At the r2SCAN-L level, Mo2WVSe5Te3 in No. 6 shows a density of electronic states g(E) within roughly 0.4 eV on either side of the Fermi level of 0.419 states/eV per atom.